Computed values

Calculations on In5AlP6 (Pm) with mBJ yield an effective mass of electrons of 0.13 m_0.

Calculations on InY3Al2N6 (Cm) with DFT (LDA) yield an effective mass of electrons of 0.26 m_0.

Calculations on ordered Cd0.5Zn0.5S0.5Se0.5 (P3m1, no. 156) (under biaxial strain of -3% in the (0001) plane) with DFT-PBE yield an effective mass of electrons of 0.10 m_0.

Calculations on AlSb (F-43m) (+2% biaxial strain in the (111) plane) with DFT-PBEsol yield an effective mass of electrons of 0.16 m_0. Experimentally, unstrained AlSb (F-43m) has an electron mass of 0.39 m_e (300 K).